Crystal; Space group; System; Functional; Remark; Result
ordered In₀.₂₅Al₀.₇₅As; P4̄3m, cubic; Nb on the Al site, chemically ordered alloy, elemental reservoirs (Δμi = 0 for all species); r2SCAN with HSE06 band edges; not checked against measurements; "formation energy with Fermi level in mid gap 2.02 eV; most stable charge with Fermi level in mid gap 0.00 e"
antiferroelectric lead(II) zirconate; -; Ru on the Zr site, chemical potentials referenced to the elemental phases; HSE06; "a hybrid suits this metal reservoir poorly; not checked against measurements"; "formation energy with Fermi level in mid gap 7.94 eV; most stable charge with Fermi level in mid gap 0.00 e; formation energy with Fermi level at valence band top (charge +3) 6.20 eV; formation energy with Fermi level at valence band top (charge +2) 6.25 eV; formation energy with Fermi level at valence band top (charge +1) 6.53 eV; formation energy with Fermi level at valence band top (charge 0) 7.94 eV"
ordered Ga₀.₇₅Al₀.₂₅P; P4̄3m, cubic; Ce on the Al site, chemically ordered alloy, elemental reservoirs (Δμi = 0 for all species); HSE06; "a hybrid suits this metal reservoir poorly; not checked against measurements"; "formation energy with Fermi level in mid gap 0.31 eV; most stable charge with Fermi level in mid gap 0.00 e; formation energy with Fermi level at valence band top (charge 0) 0.31 eV"
B1 lead monoselenide; -; Cr interstitial, chemical potentials referenced to the elemental phases; rev-vdW-DF2 with HSE06 band edges; "a lower state may be missing; not checked against measurements"; "formation energy with Fermi level in mid gap 1.47 eV; most stable charge with Fermi level in mid gap 1 e"
MgZnO2; Pmc21; Ga on Zn's site, an ordered alloy, with the pure elements as reservoirs; HSE06; not checked against measurements; "formation energy with Fermi level in mid gap -1.68 eV; most stable charge with Fermi level in mid gap 1 e; formation energy with Fermi level at valence band top (charge +1) -3.62 eV"
ordered AlSb₀.₁₂₅As₀.₈₇₅; F4̄3m, cubic; Bi on the Sb site, chemically ordered alloy, elemental reservoirs (Δμi = 0 for all species); r2SCAN with HSE06 band edges; not checked against measurements; "formation energy with Fermi level in mid gap 0.77 eV; most stable charge with Fermi level in mid gap 0.00 e"
antimonselite (diantimony triselenide); -; F interstitial, chemical potentials referenced to the elemental phases; HSE06; "a lower state may be missing; not checked against measurements"; "formation energy with Fermi level in mid gap -2.27 eV; most stable charge with Fermi level in mid gap -1 e; formation energy with Fermi level at valence band top (charge +1) -2.46 eV; formation energy with Fermi level at valence band top (charge -1) -1.54 eV"
ordered Mg₀.₁₂₅Zn₀.₈₇₅Se; F4̄3m, cubic; In on the Mg site, chemically ordered alloy, elemental reservoirs (Δμi = 0 for all species); r2SCAN with HSE06 band edges; not checked against measurements; "formation energy with Fermi level in mid gap 1.48 eV; most stable charge with Fermi level in mid gap 1 e"
Aurivillius-phase strontium bismuth tantalum oxide; Cmc2₁, orthorhombic; C on the Ta site, chemical potentials referenced to the elemental phases; rev-vdW-DF2 with HSE06 band edges; not checked against measurements; "formation energy with Fermi level in mid gap 7.79 eV; most stable charge with Fermi level in mid gap -1 e"
rock-salt lead monosulfide; -; Na interstitial, chemical potentials referenced to the elemental phases; r2SCAN+rVV10 with HSE06 band edges; "a lower state may be missing; not checked against measurements"; "formation energy with Fermi level in mid gap -0.19 eV; most stable charge with Fermi level in mid gap 1 e"
BiSbTe3; P2/m; Y on Bi's site, an ordered alloy, with the pure elements as reservoirs; r2SCAN+rVV10 with HSE06 band edges; "an unsure finite-size correction; not checked against measurements"; "formation energy with Fermi level in mid gap -3.34 eV; most stable charge with Fermi level in mid gap 0.00 e"
GaAlSb2; P-4m2; Ge on Ga's site, an ordered alloy, with the pure elements as reservoirs; HSE06; not checked against measurements; "formation energy with Fermi level in mid gap 1.01 eV; most stable charge with Fermi level in mid gap 1 e; formation energy with Fermi level at valence band top (charge +1) 0.46 eV"
cubic calcium difluoride; -; Rh on the Ca site, chemical potentials referenced to the elemental phases; HSE06; "a hybrid suits this metal reservoir poorly; not checked against measurements"; "formation energy with Fermi level in mid gap 7.90 eV; most stable charge with Fermi level in mid gap 0.00 e; formation energy with Fermi level at valence band top (charge +3) 1.83 eV; formation energy with Fermi level at valence band top (charge +2) 2.57 eV; formation energy with Fermi level at valence band top (charge +1) 4.45 eV; formation energy with Fermi level at valence band top (charge 0) 7.90 eV"
rhombohedral perovskite lanthanum aluminium oxide; -; Ru on the La site, chemical potentials referenced to the elemental phases; rev-vdW-DF2 with HSE06 band edges; not checked against measurements; "formation energy with Fermi level in mid gap 10.14 eV; most stable charge with Fermi level in mid gap -1 e"
B-Nb2O5; C2/c; Ce on Nb's site, with the pure elements as reservoirs; r2SCAN with HSE06 band edges; not checked against measurements; "formation energy with Fermi level in mid gap 0.24 eV; most stable charge with Fermi level in mid gap -1 e"
hexagonal germanium(IV) oxide; -; Ce on the Ge site, chemical potentials referenced to the elemental phases; rev-vdW-DF2 with HSE06 band edges; "not converged with the cell's size; not checked against measurements"; "formation energy with Fermi level in mid gap -3.81 eV; most stable charge with Fermi level in mid gap 0.00 e"